DFT results

F bound to the Ta vacancy in Ta₂AlC (P6₃/mmc, hexagonal) (F next to 3 Al and 1 Ta) was studied in r²SCAN, where its ħω_min of the three F normal modes (frozen host) equals 32 meV, its intermediate ħω of the three localized F modes in a rigid host lattice equals 32 meV and its ħω_max of the three F modes (fixed host) equals 34 meV.